{"formula": "methylated a-SiO₂ slab modeling SiOCH, bearing 2.8 Si-CH₃ groups and 1.4 OH groups per nm²", "case": "tetrakis(ethylmethylamido)hafnium adsorbed, 1.45 nm² supercell, gas pressure 10 Pa", "xc": "transition-state theory on HSE06-D3(BJ)//r2SCAN+rVV10", "remark": "not checked against measurements; one patch of a glass that a learned potential made; the slab may have a lower form", "log10 of the equilibrium fractional coverage by the intact molecule at 250 °C, ignoring reactions": -5.8}